DFT results

Ti4Si3Ge [C2/m]; PBE; density: 4.810 g/cm³; mean distance to the nearest neighbour: 2.614 Å; lattice constant a: 8.667 Å; lattice constant b: 7.582 Å; lattice constant c: 7.321 Å; β of the conventional cell: 90.45 °
zinc-blende SZn; PBEsol; density: 4.200 g/cm³; mean distance to the nearest neighbour: 2.321 Å; lattice constant a: 5.361 Å; mean distance from the S site to its 4 nearest neighbours: 2.321 Å; vs expt.: density 4.09 g/cm³ (sphalerite), a = 5.409 Å (cubic)
cubic CsGeI₃ [Pm-3m]; r2SCAN; density: 4.596 g/cm³; mean distance to the nearest neighbour: 3.227 Å; lattice constant a: 5.961 Å; mean distance from the Ge site to its 6 nearest neighbours: 2.981 Å; vs expt.: a = 6.05 Å (cubic perovskite, 573 K)
TaVO5 [P2/m]; r2SCAN; density: 6.476 g/cm³; mean distance to the nearest neighbour: 1.845 Å; lattice constant a: 6.160 Å; lattice constant b: 3.615 Å; lattice constant c: 7.211 Å; β of the conventional cell: 95.00 °
In5P2As3 [R3m]; PBEsol; density: 5.283 g/cm³; mean distance to the nearest neighbour: 2.586 Å; lattice constant a: 4.247 Å; lattice constant c: 51.97 Å; mean distance from the In site to its 4 nearest neighbours: 2.600 Å
BaNb₂O₁₁P₂ [R-3m]; PBE; density: 3.838 g/cm³; mean distance to the nearest neighbour: 1.745 Å; lattice constant a: 5.335 Å; lattice constant c: 29.54 Å; mean distance from the P site to its 4 nearest neighbours: 1.552 Å
AsBrZn₂ [R3m]; LDA; density: 5.021 g/cm³; mean distance to the nearest neighbour: 2.402 Å; lattice constant a: 4.058 Å; lattice constant c: 19.87 Å; mean distance from the Zn site to its first shell of neighbours: 2.341 Å
Ag₂Au₂PdSb [P-4m2]; LDA; density: 11.64 g/cm³; mean distance to the nearest neighbour: 2.699 Å; lattice constant a: 4.117 Å; lattice constant c: 7.051 Å; mean distance from the Ag site to its 4 nearest neighbours: 2.710 Å
Cu₃Sb₂Sn₂ [Cm]; PBEsol; density: 8.080 g/cm³; mean distance to the nearest neighbour: 2.674 Å; lattice constant a: 12.45 Å; lattice constant b: 4.200 Å; lattice constant c: 5.619 Å; β of the conventional cell: 110.1 °
AlAs₃Ga₂ [P3m1]; PBEsol; density: 4.751 g/cm³; mean distance to the nearest neighbour: 2.453 Å; lattice constant a: 4.010 Å; lattice constant c: 9.815 Å; mean distance from the As site to its 4 nearest neighbours: 2.455 Å
AgCl [P6₃mc]; PBEsol; density: 4.670 g/cm³; mean distance to the nearest neighbour: 2.543 Å; lattice constant a: 4.198 Å; lattice constant c: 6.678 Å; mean distance from the Cl site to its 4 nearest neighbours: 2.549 Å; vs expt.: AgCl (face centered cubic, Fm-3m): density 5.56 g/cm³
BiNiO₆Sc₂ [R3]; PBEsol; density: 6.473 g/cm³; mean distance to the nearest neighbour: 2.027 Å; lattice constant a: 5.360 Å; lattice constant c: 14.03 Å; mean distance from the Ni site to its 6 nearest neighbours: 1.975 Å
CN₂Ti₂W [P3m1]; PBEsol; density: 9.134 g/cm³; mean distance to the nearest neighbour: 2.114 Å; lattice constant a: 3.005 Å; lattice constant c: 7.428 Å; mean distance from the W site to its 6 nearest neighbours: 2.160 Å
Nb [Im-3m]; r2SCAN; density: 8.596 g/cm³; mean distance to the nearest neighbour: 2.857 Å; lattice constant a: 3.299 Å; mean distance from the Nb site to its 8 nearest neighbours: 2.857 Å; vs expt.: density 8.57 g/cm³ (at STP), a = 3.301 Å (bcc, 298 K)
AlGaP₂ [R3m], R3m order with 38% unlike pairs; PBE; density: 3.158 g/cm³; mean distance to the nearest neighbour: 2.382 Å; lattice constant a: 3.894 Å; lattice constant c: 76.26 Å
Ca₃HfO₉Ti₂ [P-3m1]; r2SCAN; density: 4.891 g/cm³; mean distance to the nearest neighbour: 2.070 Å; lattice constant a: 5.537 Å; lattice constant c: 6.885 Å; mean distance from the Ca site to its 12 nearest neighbours: 2.787 Å